First-principles data

When hafnium on the zirconium site (HfZr) in tetragonal Al$_2$CuIr$_2$NiZr$_2$ (No. 115) (12.5% Hf doping) is calculated with DFT-LDA, the D(E) averaged from about 0.4 eV below to about 0.4 eV above E$_F$ is 0.627 states/eV per atom.

We ran MS0 on cubic Ga$_4$HfMg$_4$Rh$_4$Zr$_3$ (No. 215) (remark: doubtful: the k-mesh, or the interpolation on it, may be too coarse) and found that its reflectance at 589 nm is 44.75 %, its n(589 nm) is 3.209 and its extinction coefficient κ (λ = 589 nm) is 2.349.

We ran HSE06 hybrid DFT on rhombohedral La$_2$Pd$_6$B (lanthanum palladium boride) (No. 166) and found that its theoretical energy gap is 0.00 eV.

When a two-dimensional crystal of hexagonal MoTe$_2$ (molybdenum telluride) (No. 186) (N = 2 layers) is calculated with HSE06 hybrid DFT, the ionisation energy is 5.23 eV. In the lab, MoTe2 (P63/mmc) shows an ionisation energy of 4.9 eV ((0001) face, photoemission).